Task: estimate the rev-vdW-DF2 result for monoclinic LiCu3Ru2S6 [C2/m].
Answer: volume 18.8 Å³/atom

Q: What does PBEsol give for zinc-blende AlAs [F-43m] (-0.75% uniaxial strain along [111])?
A: The length of lattice vector a is 5.673 Å, the calculated density is 3.707 g/cm^3, the mean nearest-neighbour distance is 2.451 Å, the minimum first-shell distance around As is 2.451 Å, the distance from arsenic to the furthest atom in its first coordination sphere is 2.458 Å and the mean transverse strain ε_trans is 0.162 %.
In experiments on unstrained AlAs (cubic, F-43m), the density is 3.76 g/cm³ (300 K). In experiments on unstrained AlAs (zincblende, F-43m), a = 5.661 Å (298 K).

Task: estimate the PBEsol result for BAlN2 [P-4m2].
Answer: wavenumber of the lowest-lying optical phonon at the Brillouin zone centre (negative if imaginary) 423.4 cm^-1, ⟨ε_∞⟩ 4.864, orientationally averaged refractive index in the long-wavelength limit 2.205 and birefringence n_∥ − n_⊥ relative to the optic axis 0.007

Q: What does PBE give for anti-Ruddlesden-Popper Sr4P2O [I4/mmm] (+1.5% biaxial strain in the (001) plane)?
A: The CBM effective mass is 0.30 m0.